We ran LDA on Mg1 Ni1 P1 (100) (P4/nmm, no. 129) (5.6 Å film) and found that its theoretical band gap Eg is 0.00 eV. When F substituting for O (site 5 of 8) in SrUSe2O8 (P-1) (1 in 16) is calculated with HSE, the theoretical E_gap (HOMO-LUMO) is 2.354 eV, the net spin magnetic moment per cell is 1 Bohr magnetons and the largest single-site spin moment (m_max) is 0.432 Bohr magnetons.